Within r2SCAN, orthorhombic SrAgIn$_4$ in Cmcm, no. 63 is found to have a net magnetization of 0.00 μ_B/atom.